tetragonal Mg2TeSe [I-42d, tetragonal], Mn incorporated on the Mg sublattice (Mn(Mg)), at the defect's most favorable μ limit / r²SCAN+rVV10 with HSE06 band edges (remark: further charges may be stable) / formation energy in the +2 charge state with the Fermi level at the valence band maximum 0.51 eV / formation energy in the +1 charge state with the Fermi level at the valence band maximum -0.05 eV / formation energy in the 0 charge state with the Fermi level at the valence band maximum 0.17 eV
orthorhombic Ba2Zn [Cmc21, orthorhombic] / r²SCAN / magnetic moment per atom 0.00 μ_B/atom
tetragonal CrNi9Zn2 [P4/mmm, tetragonal] / r²SCAN + spin-orbit coupling / m_orb(Cr) for M ∥ c 0.010 Bohr magnetons / chromium orbital moment m_orb for S ∥ a 0.002 Bohr magnetons
PdP2 [C2/c] / r²SCAN / hole effective mass including the polaron correction 0.73 m_0
orthorhombic Ti4Mn3Ru [Pmmm, orthorhombic] / r²SCAN + spin-orbit coupling / magnetocrystalline anisotropy energy per unit volume 0.0074 MJ/m³ / magnetocrystalline energy 0.0017 meV per magnetic atom
AgGa(SeO4)2 [C2/m], at 300 K / r²SCAN / frequency at which the normalised accumulated lattice thermal conductivity for 100 nm crystallites reaches 50% 104 cm^-1
monolayer MoTe2 with an a-Al0.7Ta0.3O1.8 overlayer / r²SCAN with hybrid band edges (remark: a learned potential made the glass; this method failed its lab check) / electron barrier from MoTe2 into Al0.7Ta0.3O1.8 1.473 eV
Zn4P6N12Te [I-43m], holes / HSE06 + spin-orbit coupling / absolute Seebeck coefficient S(T = 900 K) at doping level N = 1e+18 cm⁻³ 814 uV/K / absolute Seebeck coefficient S(T = 900 K) at doping level N = 1e+19 cm⁻³ 616 uV/K / absolute Seebeck coefficient S(T = 900 K) at doping level N = 1e+20 cm⁻³ 417 uV/K / absolute Seebeck coefficient S(T = 900 K) at doping level N = 1e+21 cm⁻³ 215 uV/K
monoclinic AuSb2S2 [P21/m, monoclinic] / r²SCAN + spin-orbit coupling (remark: The undoped crystal's own electrons and holes change the coefficient by 10 μV/K or more up to 10²¹ per cm³ at 300 K, up to 10²¹ at 600 K and up to 10²¹ at 900 K, and the second set's often at heavier doping and lower temperature too. Those values hang on the overlap, and on giving electrons and holes the same relaxation time. r2SCAN can close a real gap. HSE06 gives these bands no gap) / 300 K undoped thermopower along the axis of second-highest σ 18 uV/K / 600 K undoped thermopower along the axis of second-highest σ 28 uV/K / 900 K undoped thermopower along the axis of second-highest σ 35 uV/K
hexagonal Y3Mg2Pt3 [P63/mcm, hexagonal] / r²SCAN / EFG tensor eigenvalue Vzz for Pt 15.7 ×10²¹ V/m² / EFG asymmetry (Pt) 0.17
rhombohedral Cd5Te4S [R3m, rhombohedral] / HSE06 + spin-orbit coupling / undoped conductivity σ along lattice vector c divided by scattering time τ at 600 K 0.00051 ×10¹⁸ per Ω m s / undoped conductivity σ along lattice vector c divided by scattering time τ at 900 K 0.013 ×10¹⁸ per Ω m s
Pd4AuB [C2/c], 197Au Mössbauer spectrum / r²SCAN / gold quadrupole splitting Δ 0.10 mm/s / EFG tensor eigenvalue Vzz for Au 0.91 ×10²¹ V/m² / EFG asymmetry (Au) 0.21
Cd4SeS3 [Pmn21] / r²SCAN+rVV10 and r²SCAN / hole effective mass including the polaron correction 1.5 m_0
hexagonal Y3Mg3Pd2Au [P-62m, hexagonal] / r²SCAN / Au quadrupolar coupling constant CQ (absolute value) 90.0 MHz / highest Au NQR frequency 45.0 MHz
orthorhombic Sr2Ga [Cmcm, orthorhombic] / r²SCAN / maximum ρλ over the transport axes 49.8 ×10⁻¹⁶ Ω m²
Ge3N4 [P31c], S on N's site, site 6c at 0.0 0.68 0.04 / r²SCAN with HSE06 band edges / Ec − ε(+1/−1) 0.56 eV
tetragonal Ba4Zn [I4/mmm, tetragonal] / r²SCAN / EFG tensor eigenvalue Vzz for Zn 1.16 ×10²¹ V/m² / EFG asymmetry (Zn) 0.18 / Zn quadrupolar coupling constant CQ (absolute value) 3.41 MHz / highest Zn NQR frequency 1.02 MHz
Ba3AuAs [C2/m] / r²SCAN+rVV10 / As quadrupolar coupling constant CQ (absolute value) 14.9 MHz / highest As NQR frequency 7.87 MHz
orthorhombic CsAuThSe3 [Cmcm, orthorhombic], Mössbauer hyperfine parameters of 197Au / r²SCAN+rVV10 / gold quadrupole splitting Δ -0.96 mm/s / EFG tensor eigenvalue Vzz for Au -8.94 ×10²¹ V/m² / EFG asymmetry (Au) 0.23
tetragonal TaMoPt2 [P4/mmm, tetragonal] / r²SCAN / EFG tensor eigenvalue Vzz for Ta 5.04 ×10²¹ V/m² / Ta quadrupolar coupling constant CQ (absolute value) 386 MHz / highest Ta NQR frequency 82.8 MHz / EFG tensor eigenvalue Vzz for Mo 1.42 ×10²¹ V/m²
tetragonal Zn2SiO4 [I-42m, tetragonal] / r²SCAN (remark: signs depend on the cell's orientation) / d14 (SHG) -0.06 pm/V
HfTi5Mn4 [P4/mmm] / r²SCAN + spin-orbit coupling / magnetocrystalline anisotropy energy per unit volume -1.30 MJ/m³
tetragonal Ni2PtSb [P4/mmm, tetragonal] / r²SCAN / EFG asymmetry (Sb) 0.28
orthorhombic Mn2ZnGa [Pmmn, orthorhombic] / r²SCAN / cohesive energy 2.86 eV/atom / D(EF) 0.50 per eV per atom / band-structure Sommerfeld coefficient γ_band 4.72 mJ/(mol K²) / theoretical density 7.18 g/cm3